Computed values

The Ti$_{Hf}$–Zr$_{Hf}$ center in HfO$_2$ in Pca2$_1$ (charge -2, spin 1, about C1 symmetry, nucleus: Zr with 7 O at 2.03 to 2.35 Å, part of the defect, 3.67 Å from the atom with the most spin) was studied in r2SCAN on HSE06 geometries (remark: the electron may be partly the host's own), where its net spin on the atom (in its Voronoi cell) equals 0.022 electrons.
Within DD-PBE0 on HSE06 geometries, Sc on Si's site next to a vacancy of C in 4H-SiC in P63mc (4H polytype, charge -2, spin 1/2, on the hexagonal site of C and the quasi-cubic site of Si, about Cs symmetry, nucleus: Si with 4 C at 1.85 to 1.89 Å, 5.25 Å from the atom with the most spin, mean of 2 alike) is found to have a net spin on the atom (in its Voronoi cell) of 0.007 electrons.